Calculated properties

Calculations on an O atom (neighbours Zn at 1.98 Å (which has 4 O), Zn at 1.98 Å (3 O), Zn at 2.08 Å (6 O), In at 2.23 Å (6 O); 2.5 Å from the defect) at an O vacancy holding one H (charge -1; as H on metal; the missing O was bonded to 1 In and 3 Zn; nearest metals Zn at 2.2 Å, Zn at 2.2 Å, Zn at 2.2 Å, In at 2.3 Å and Zn at 2.7 Å) in amorphous In-Zn oxide (In:Zn = 1:1) with LAK ΔSCF on r2SCAN geometries (remark: not checked against measurements; a learned potential made the glass; it may ionize in a larger cell; metals trap two of the electrons, and in HSE06 such forms are almost never as stable as charge +1; without the cell's charged background, about 0.2 eV higher per unit of positive charge) yield a core-electron binding energy shift ΔCEBE of O 1s from the O mean in the defect-free film of -0.03 eV.
Calculations on an O atom (of a hydroxyl; neighbours In at 2.17 Å (which has 5 O), In at 2.19 Å (6 O); H at 0.979 Å; 0.98 Å from the defect) at an O vacancy holding two H (charge +2; as one H on metal and a hydroxyl; the missing O was bonded to 2 Ga; nearest metals Ga at 1.8 Å, Ga at 2.0 Å, Ga at 2.7 Å, In at 3.3 Å and In at 3.5 Å) in amorphous InGaO_x (In/Ga = 1/2) with r2SCAN ΔSCF (remark: a learned potential made the glass; without the cell's charged background, about 0.2 eV higher per unit of positive charge) yield a core-electron binding energy shift ΔCEBE of O 1s from the O mean in the defect-free film of 0.97 eV.
Calculations on an O atom (of a hydroxyl; neighbours Zn at 2.03 Å (which has 5 O), Zn at 2.06 Å (4 O), In at 2.33 Å (6 O); H at 0.997 Å; 1.0 Å from the defect) at interstitial H (charge +1; as a hydroxyl; nearest metals Zn at 2.4 Å, In at 2.5 Å, Zn at 2.5 Å, In at 2.6 Å and Zn at 2.7 Å) in amorphous In-Ga-Zn-O (In:Ga:Zn = 1:1:4) with r2SCAN ΔSCF (remark: a learned potential made the glass; includes a lasting rearrangement of the glass; without the cell's charged background, about 0.2 eV higher per unit of positive charge) yield a core-electron binding energy shift ΔCEBE of O 1s from the O mean in the defect-free film of 0.63 eV.
With r2SCAN ΔSCF, we obtain for an O atom (of a hydroxyl; neighbours Ga at 1.97 Å (which has 4 O), In at 2.34 Å (5 O), In at 2.64 Å (6 O); H at 0.986 Å; 0.99 Å from the defect) at an O vacancy holding two H (charge +2; as one H on metal and a hydroxyl; the missing O was bonded to 2 In and 2 Ga; nearest metals Ga at 1.8 Å, In at 2.4 Å, Ga at 2.4 Å, In at 2.4 Å and Ga at 3.4 Å) in amorphous InGaO_x (In/Ga = 3/1) (remark: a learned potential made the glass; without the cell's charged background, about 0.2 eV higher per unit of positive charge) a core-electron binding energy shift ΔCEBE of O 1s from the O mean in the defect-free film of 1.93 eV.
With r2SCAN ΔSCF on r2SCAN+rVV10 geometries, we obtain for an O atom (in CH2O; bonded to C, and to 3 Co of the surface) of the adsorbed product of the step OMe* → H2C=O* + H* (earlier: OMe is adsorbed alone) on pristine cobalt (0001) substrate (adsorption density 1.19 nm⁻²) (remark: not checked against measurements; the product may have lower forms) a core-level O 1s binding-energy shift (relative to O bonded to H and C in gaseous MeOH, after adding the adsorbate-free surface's work function) of -2.85 eV, an initial-state part of the O 1s shift (relative to O bonded to H and C in gaseous MeOH, after adding the adsorbate-free surface's work function) of 2.24 eV and a final-state (screening) part of the O 1s shift (relative to O bonded to H and C in gaseous MeOH, after adding the adsorbate-free surface's work function) of -5.09 eV.
With r2SCAN ΔSCF, we obtain for an O atom (of a hydroxyl; neighbours In at 2.15 Å (which has 6 O), In at 2.16 Å (5 O); H at 0.978 Å; 0.98 Å from the defect) at interstitial H (charge -1; as a hydroxyl; nearest metals In at 2.6 Å, In at 2.7 Å, In at 2.8 Å, Zn at 3.2 Å and In at 3.2 Å) in amorphous In-Ga-Zn oxide (In:Ga:Zn = 4:1:1) (remark: a learned potential made the glass; it may ionize in a larger cell; metals trap two of the electrons, and in HSE06 such forms are almost never as stable as charge +1; without the cell's charged background, about 0.2 eV higher per unit of positive charge) a core-electron binding energy shift ΔCEBE of O 1s from the O mean in the defect-free film of 1.30 eV.
Calculations on an O atom (bonded to 3 Si at 1.77 to 1.78 Å; 2.0 Å from the defect's centre; 5.9 Å into the amorphous SiO2 from the interface) at an O vacancy (charge +2; 5.7 Å into the amorphous SiO2 from the interface) in a stack of amorphous InGaZnO₄ with an amorphous SiO₂ overlayer (model #2) with r2SCAN ΔSCF on HSE06 geometries (remark: atoms' shifts narrowly missed their lab check; one small model of the interface; atoms move off their sites) yield an O 1s core-level shift relative to the same atom in the defect-free structure of 3.58 eV.
With r2SCAN ΔSCF on r2SCAN+rVV10 geometries, we obtain for a surface O atom (bonded to 3 La, and to C of the adsorbate; 0.4 Å above the adsorbate-free surface's top heavy atom) beside intact adsorbed hexafluoroacetylacetone (enol) on La₂O₃(0001) (hexagonal phase, clean surface) (adsorption density 0.83 nm⁻²) (remark: its lab check passed, but had no case like this; the substrate's O line converged slowly; a little less sure, as it converged slowly) an O 1s CLS relative to the substrate component of 2.56 eV and a core-hole screening contribution to the O 1s BE shift relative to the substrate signal of 0.93 eV.